ZrI2Br (Cmcm) was studied in r²SCAN+rVV10, where its resistivity times mean free path along worst axis equals 765 ×10⁻¹⁶ Ω m².
Within r²SCAN, rhombohedral CrPt2Sn4 (R-3m, #166) is found to have an electrons per atom (filled shells, Sn 5p) of 2.6 and a band centre from the Fermi level (filled shells, Sn 5p) of -3.45 eV.
trigonal NaCaTmBr6 (P-31c, #163) was studied in r²SCAN+rVV10 shifted to the HSE06 gap, where its refractive index at 589 nm (across c) equals 1.83 and its refractive index at 589 nm (along c) equals 1.82.
Within r²SCAN+rVV10, Cs4MnAs2S8 (P-1) is found to have a bulk modulus of 18 GPa.